First-principles data

Compound  Space group  Case  Theory  Remark  Result
alpha-Al2O3  R-3c, #167  defect pair of a hafnium-for-aluminum substitution and a zinc-for-aluminum substitution (Hf_Al–Zn_Al), charge +1, spin 1/2, about C1 symmetry, nucleus: Hf with 6 O at 1.99 to 2.09 Å, part of the defect, 3.98 Å from the atom with the most spin  DFT-HSE06  HSE06, which gave the structure, may spread the hole too far; the isotropic part lacks core polarization  smallest-magnitude principal value of the ¹⁷⁷Hf hyperfine tensor -3.41 MHz; hafnium-177 hyperfine interaction tensor eigenvalue with the middle absolute value -3.69 MHz; ¹⁷⁷Hf A-tensor eigenvalue of largest magnitude -3.87 MHz
Ru(dmbd)(CO)3 adsorbed on Al/Ru-terminated RuAl(110)  -  dmbd: 2,3-dimethylbutadiene  rev-vdW-DF2  some starts fell apart, so it may be short-lived  minimum adsorbate–surface Ru–Al distance 2.60 Å; shortest bond between an Ru atom of the adsorbate and an Ru atom of the surface 2.72 Å; minimum adsorbate–surface C–Ru distance 2.02 Å; minimum adsorbate–surface C–Al distance 2.26 Å; minimum adsorbate–surface H–Ru distance 1.90 Å; minimum adsorbate–surface O–Ru distance 2.23 Å
SiH2I2* → SiH2I* + I* step on Si-terminated NbSi2(10-12) at a CH3 precoverage of 7.8 nm⁻²  -  1.53 nm² cell  harmonic transition-state theory on RPBE//rev-vdW-DF2  the saddle has no imaginary mode on a rigid slab; the surface itself rearranges; the layer rearranges into a higher form than its reference, and a lower one may exist; may include a further rebuilding of the surface; any barrier to entering the layer is left out; an earlier saddle may be higher  decadic logarithm of the reactive sticking coefficient at 300 °C in the absence of blocking by the layer -26.2
β-Si3N4(0001) (clean, reconstructed surface)  -  one impact of a neutral 50 eV Ar atom, incident at 55° from the normal, on a line that passes 0.82 Å from N 0.5 Å below the top and 1.53 Å from Si 1.9 Å below the top, slab at 0 K, at the moment of the greatest force on the projectile  r2SCAN molecular dynamics  one trajectory, not a mean  total force on the impinging particle 40.5 eV/Å; projectile–Si nearest-neighbor distance 1.55 Å; depth of the impinging particle referenced to the topmost atom of the host (positive downwards) 0.49 Å; projectile kinetic energy 8.47 eV
Ta solute at the Σ9(114)[1-10] STGB in fcc Ir  -  one solute atom per 1.25 nm²  DFT-PBEsol  only its sign in r2SCAN was checked against measurements; the parted cell's thin grains changed as it relaxed  Rice-Wang strengthening energy per solute atom (positive = strengthening, negative = embrittling), solute in its most stable site on either fracture surface 0.22 eV
InMe3 adsorbed on a free monolayer of MoSe2  -  coverage 0.66 per nm², intact  r2SCAN+rVV10  -  shortest In-Se bond length between adsorbate and surface 3.14 Å
interstitial H in the near-interface region of the HfO2/GaN(0001) system  -  0.1 Å into the GaN from interface 2, the N face, (000-1), of GaN against HfO2, bonded to 1 N at charge +1, bonded to 3 Hf at charge -1  DFT-HSE06  one site in one model; one charge is only metastable; the H stays a proton, with its electrons on the stack's own atoms; this method missed its lab check; includes rebonding  position of the vertical 0 → +1 level above the top of the valence band of GaN 2.25 eV; E_rel (q: 0 → +1, after the vertical transition) 1.58 eV; configuration-coordinate difference ΔQ between the +1 and 0 charge states 15.4 amu^½ Å
rutile MgF2  -  iridium-for-magnesium substitution (Ir_Mg)  r2SCAN with HSE06 band edges  spin-orbit coupling matters here, and is left out; less sure for a partly filled d or f shell; a charge may not be stable; an unsure finite-size correction; the host's gap may be too narrow  triple acceptor level (-2/-3) above Ev 9.34 eV; triple acceptor level (-2/-3) below Ec 0.12 eV
(10-14) MgCl2 surface  -  reaction Mg* + PF3(g) → Mg(PF3)* at a top Mg atom (originally bonded to 5 Cl), 1.56 nm² cell  ωB97M-V//r2SCAN+rVV10  not checked against measurements  energy of reaction for ligand uptake -0.37 eV
interstitial H in the HfSiO4/Si(001) interface region  -  0.1 Å into the Si from interface 2, the lower (001) face of Si against HfSiO4, bonded to 1 O at charge +1, bonded to 1 Si at charge -1  HISS  one site in one model; shallow levels aren't counted; its rebonding leaves an atom further out short of a bond  stable charge state at the Si VBM 1 e; charge state of lowest formation energy at the Si conduction band minimum -1 e
MFM capacitor at V = 0 (film: Pca21 Hf0.5Zr0.5O2 (001), both electrodes: RuO2 (100) with O termination)  -  8 cation planes thick, ordered alloy, rutile RuO2 strained to fit the film, abrupt single-domain model, polarization counted from cubic fluorite, with 1/2 O added and 1/2 H added for each outermost cation at its top interface, polarized away from the top interface  r2SCAN+rVV10  not checked against measurements; sensitive to spin; the film became distorted at an interface; sensitive to spin in the reference capacitor; the reference film became distorted at an interface  n-type Schottky barrier shift at the top interface with respect to the stoichiometric case 0.13 eV
Al2O3 film on the Al0.25Ga0.75N(0001) substrate  -  O atom (bonded to 2 Al at 1.83 to 1.89 Å and 1 Ga at 1.91 Å; 2.5 Å from the defect's centre; 1.0 Å into the amorphous Al2O3 from the interface at the Ga face (0001) of Al0.25Ga0.75N) at an O vacancy (charge 0; 3.0 Å into the amorphous Al2O3 from the interface at the Ga face (0001) of Al0.25Ga0.75N) in a stack  DFT-HSE06  one small model of the interface; the glass has partly ordered  ground-state O partial charge from intrinsic atomic orbitals -0.85 e
a-InZnO (In:Zn = 1:2)  -  O atom (of a hydroxyl; neighbours Zn at 2.11 Å (which has 5 O), Zn at 2.13 Å (4 O), In at 2.32 Å (5 O); H at 0.989 Å; 0.99 Å from the defect) at interstitial H (charge +1; as a hydroxyl; nearest metals Zn at 2.4 Å, Zn at 2.5 Å, Zn at 2.6 Å, In at 2.7 Å and Zn at 3.0 Å)  LAK on r2SCAN geometries  such values missed their lab check; a learned potential made the glass  ¹⁷O QCC (C_Q) -4.79 MHz; asymmetry parameter of the nuclear quadrupole interaction 0.68
bulk crystalline CuCl2  C2/m  etch reaction CuCl2(s) + dmpe(g) → CuCl2(dmpe)(g) (dmpe = 1,2-bis(dimethylphosphino)ethane)  RPBE//r2SCAN+rVV10  only r2SCAN+rVV10 has a lab check's verdict  overall ΔE per removed atom -0.94 eV
hydroxylated monoclinic HfO2(-111) with terminal and bridging OH densities of 2.3 and 2.3 nm⁻² respectively  -  band of the Hf-O stretch of OH bonded to two Hf (the lower in wavenumber of 2 such; one mode per cell) at the reacting site before the step O-HfCl3* + H2O → O-HfCl2(OH)* + HCl (earlier: HfCl4 binds at O-H and loses Cl as HCl), 1.3 nm² cell  r2SCAN+rVV10  such values missed their lab check in r2SCAN+rVV10; less sure, as it couples to atoms that were held  band position (harmonic approximation) 438 cm⁻¹; harmonic wavenumber after deuteration (H → D) 423 cm⁻¹
CH3CHO adsorbed on the Ni(111) surface  -  -  detailed balance with unit sticking on r2SCAN+rVV10//rev-vdW-DF2  the same calculation in rev-vdW-DF2 missed its lab check on binding energies  log10 of the rate constant for desorption in s⁻¹ at 200 °C 6.0; log10 of the rate constant for desorption in s⁻¹ at 300 °C 8.0; log10 of the rate constant for desorption in s⁻¹ at 400 °C 9.4